DFT results

| compound | symmetry | case | theory | E(ε) − E(0) [meV atom⁻¹] | mean biaxial stress (tension positive) [GPa] |
|---|---|---|---|---|---|
| Sr2TiSnO6 (strontium titanium tin oxide) | No. 87 | -4.5% (100) biaxial strain, out-of-plane dimension fixed | PBEsol | 75.86 | -23.71 |
| WC-type MoP | - | +1.2% isotropic strain within the (0001) plane | SevenNet-l3i5 (machine-learned potential) | 3.646 | 3.315 |
| SnSi11 (tin silicide) | No. 115 | +1% isotropic strain within the (001) plane | PBEsol | 1.978 | 1.498 |
| In3Al2As2Sb3 | R3m | +2% biaxial strain in the (0001) plane, other dimensions held | PET-OMat-S (machine-learned potential) | 7.854 | 1.944 |